Formula & Space group & Method & Magnetization M [μB/atom] \\
\hline
cubic BaNbF7 & Pa-3 & r2SCAN meta-GGA & 0.00 \\
monoclinic CsSi3P3 & C2/m & r²SCAN+rVV10 & 0.00 \\